tetragonal LaSiGeNbO8 (I-4m2, #119) by LDA → vt (polycrystal) 3.707 km/s, ΘD (elastic) 542.8 K
tetragonal ZrCuSiP (P4/nmm, #129), (100)-oriented surface, thickness t = 3.6 Å by GGA-PBEsol (remark: doubtful) → average DOS within approximately ±0.2 eV of the Fermi level 0.368 states/eV per atom
rhombohedral TiWC2 (R-3m, #166) by GGA-PBE (remark: doubtful: it includes the strain energy of another functional's geometry) → formation energy from the elements -0.5 eV atom⁻¹
monoclinic LaY3O6 (Cm, #8), (010)-oriented surface, thickness t = 3.7 Å by GGA-PBEsol → average nearest-neighbour interatomic distance 2.147 Å, height difference between the highest and lowest nuclei in the film 3.162 Å, separation of the closest pair of atoms 2.077 Å